DFT results

r²SCAN run on ScCu2GeSi (P4/nmm), substrate: Fe(001) finished: strain at the best simple match to Fe(001) = 5.6 %, strain at the best match to Fe(001) that keeps its symmetry = 5.6 %, strain at the best simple match to Fe(001) that keeps its symmetry = 5.6 %, smallest cell that fits Fe(001) within 2% = 74 Å²